Simulation summary

With r2SCAN, we obtain for vacant O site in amorphous Ga–Zn oxide (Ga:Zn = 5:1) (174-atom supercell, sample 4) (remark: a learned potential made the glass; not checked against measurements) an average relative energy across all O sites, each only locally relaxed, with the most stable configuration found as zero, charge +2 of 1.42 eV and a standard deviation of the energy among all O sites at charge state +2 after local relaxation only of 0.71 eV.

With r2SCAN, we obtain for an O vacancy in amorphous In-Ga-Zn oxide (In:Ga:Zn = 3:1:1) (168-atom sample no. 1) (remark: a learned potential made the glass; not checked against measurements) an average relative energy across all O sites, each only locally relaxed, with the most stable configuration found as zero, charge +2 of 1.45 eV and a standard deviation of the energy among all O sites at charge state +2 after local relaxation only of 0.76 eV.

Calculations on interstitial H in amorphous In-Ga oxide (In:Ga = 1:1) (180-atom sample no. 3) with r2SCAN (remark: a learned potential made the glass; not checked against measurements) yield an E_mean over all O sites − E_min (lowest found), charge state +1 of 0.98 eV and a standard deviation of the energy over all O sites, charge +1 of 0.37 eV.